Computed values

compound & space group & method & enthalpy of formation [eV atom⁻¹] \\
\hline
ilmenite-type CaSnO3 & - & rev-vdW-DF2 & -2.4 \\
hexagonal Zr10Sn3Bi3 & P-62m, #189 & r²SCAN+rVV10 & -0.6 \\
monoclinic Fe2O(SO4)2 & C2/m, #12 & r²SCAN+U & -1.6 \\
weberite-type La3TaO7 & Cmcm, #63 & r2SCAN & -3.6 \\
tetragonal Ag3Te2 & P-42_1m, #113 & r²SCAN+rVV10 & 0.0 \\
orthorhombic ScMoB4 & Immm, #71 & r2SCAN & -0.7 \\
cubic Rb2HgAsBr6 & Fm-3m, #225 & r²SCAN+rVV10 & -1.1 \\
tetragonal Y5Ni2Sb & I4/mcm, #140 & PBEsol & -0.6 \\
TiTa4Nb4 & I4/mmm & r2SCAN & 0.0 \\
NaAsF6 & R-3 & r²SCAN+rVV10 & -2.6 \\
cubic Sr2GeO4 & Fd-3m, #227 & HSE06 & -2.3 \\
orthorhombic Mg2GaSbN4 & Pmn2_1, #31 & HSE06 & -0.4 \\